First-principles data

1. CoNiSi<sub>2</sub> in P4mm, using the PtNiSi<sub>2</sub> cell parameters: DFT-LDA mean distance to the nearest neighbour 2.396 Å, mean distance from the Co site to its 6 nearest neighbours 2.427 Å
2. CdZnSn<sub>2</sub>Sb<sub>4</sub> in I-4, -3% [100] uniaxial strain, lateral dimensions fixed: DFT (PBE) mean distance to the nearest neighbour 2.724 Å, shortest distance from Cd to its first shell of neighbours 2.808 Å, longest distance from Cd to its first shell of neighbours 2.808 Å
3. ZnSnAsSb in R3m, +2% [1-100] uniaxial strain, lateral dimensions fixed: DFT (PBEsol) mean distance to the nearest neighbour 2.596 Å, shortest distance from As to its first shell of neighbours 2.502 Å, longest distance from As to its first shell of neighbours 2.598 Å
4. InAlPAs in R3m, +3% biaxial strain in the (0001) plane, other dimensions held: DFT (PBEsol) mean distance to the nearest neighbour 2.507 Å, shortest distance from Al to its first shell of neighbours 2.468 Å, longest distance from Al to its first shell of neighbours 2.512 Å
5. KSbS2 in R-3m, on the lattice of KYS2: DFT (PBE) mean distance to the nearest neighbour 2.891 Å, mean distance from the Sb site to its 6 nearest neighbours 2.794 Å
6. In2GaS3 in Immm, +1.5% biaxial strain in the (001) plane, other dimensions held: DFT (PBE) mean distance to the nearest neighbour 2.752 Å, shortest distance from S to its first shell of neighbours 2.716 Å, longest distance from S to its first shell of neighbours 2.905 Å
7. NaMoO<sub>2</sub> in R-3m, (0001) in-plane biaxial strain of +2.4%, no out-of-plane cell relaxation: DFT (PBEsol) mean distance to the nearest neighbour 2.187 Å, shortest distance from O to its first shell of neighbours 2.140 Å, longest distance from O to its first shell of neighbours 2.327 Å
8. MgGeO<sub>3</sub> in R-3, using the MnGeO<sub>3</sub> cell parameters: DFT (PBEsol) mean distance to the nearest neighbour 1.931 Å, mean distance from the Mg site to its 6 nearest neighbours 2.163 Å
9. Hf<sub>3</sub>V<sub>2</sub>Se<sub>8</sub>Te<sub>2</sub> in P3m1, +1.5% [1-100] uniaxial strain, lateral dimensions fixed: PBE+D3(BJ) mean distance to the nearest neighbour 2.628 Å, shortest distance from V to its first shell of neighbours 2.534 Å, longest distance from V to its first shell of neighbours 2.560 Å
10. BaCaTi<sub>2</sub>O<sub>6</sub> in P4mm, +2% [110] uniaxial strain, lateral dimensions fixed: DFT (PBE) mean distance to the nearest neighbour 2.039 Å, shortest distance from Ca to its first shell of neighbours 2.481 Å, longest distance from Ca to its first shell of neighbours 2.846 Å
11. SnSb2Te4, sheet: DFT (PBEsol) mean distance to the nearest neighbour 3.032 Å, height between the outermost atoms 11.00 Å, lattice constant a 4.279 Å, mean distance from the Sn site to its 6 nearest neighbours 3.109 Å
12. AgAl<sub>3</sub> in Pm-3m, using the CuAl<sub>3</sub> cell parameters: DFT (PBEsol) mean distance to the nearest neighbour 2.757 Å, mean distance from the Ag site to its 12 nearest neighbours 2.757 Å
13. WOS in Cmmm, +2% uniaxial strain along [100], other dimensions held: DFT (PBEsol) mean distance to the nearest neighbour 2.138 Å, shortest distance from S to its first shell of neighbours 2.334 Å, longest distance from S to its first shell of neighbours 2.371 Å
14. MoRh<sub>3</sub> in Pm-3m, using the NbRh<sub>3</sub> cell parameters: DFT (PBEsol) mean distance to the nearest neighbour 2.719 Å, mean distance from the Mo site to its 12 nearest neighbours 2.719 Å
15. TaWCr<sub>2</sub>P<sub>4</sub> in Amm2, shear strain of +2.25% between the [100] and [010] directions: r2SCAN meta-GGA mean distance to the nearest neighbour 2.363 Å, shortest distance from P to its first shell of neighbours 2.338 Å, longest distance from P to its first shell of neighbours 2.510 Å
16. Pd<sub>3</sub>Nb<sub>2</sub>S<sub>8</sub> in Pbam, (001) in-plane biaxial strain of -2.25%, no out-of-plane cell relaxation: DFT (PBE) mean distance to the nearest neighbour 2.368 Å, shortest distance from Pd to its first shell of neighbours 2.332 Å, longest distance from Pd to its first shell of neighbours 2.500 Å